Calculated properties

formula  symmetry  system  functional  remark  isotropic ¹⁷⁷Hf hyperfine coupling a [MHz]  axial ¹⁷⁷Hf hyperfine coupling b (A∥ = a + 2b) [MHz]
orthorhombic HfO₂  Pca2₁  complex formed by Sr at the Hf position and Ta at the Hf position, charge 0, spin 1/2, about C1 symmetry, nucleus: Hf with 7 O at 2.03 to 2.27 Å, 4.0 Å from the atom with the most spin  r2SCAN on HSE06 geometries  this charge is never the stable one; the electron may be partly the host's own; the isotropic part lacks core polarization  14.0  4.87